Simulation summary

When F/Rh(100) with 3.5 F atoms nm⁻² adsorbed on the originally clean surface (surface area of 1.15 nm² per cell) is calculated with r2SCAN+rVV10 (remark: its electronic state is in doubt), the ⟨q_Bader⟩, added F, CN_Rh = 2 is -0.59 e and the mean F-Rh bond length for added F bonded to 2 Rh is 2.056 Å. When the recoil ejection of O from the surface of rearranged form of fluorinated wurtzite ZnO(10-10), with F (7.284 eV primary knock-on atom O, 1.73 Å deeper than the outermost atom, 3 O–Zn bonds to the slab, directed along the normal toward vacuum, 1.34 nm² cell, 0 K, one simulation) is calculated with r2SCAN molecular dynamics, the potential energy change ΔV at 91 fs along the trajectory is 6.57 eV.